{"formula": "lithium lanthanum yttrium phosphide Li6LaYP4", "sg": "P2/m, monoclinic", "xc": "PBE", "mean distance from the P site to its 10 nearest neighbours [Å]": 2.774}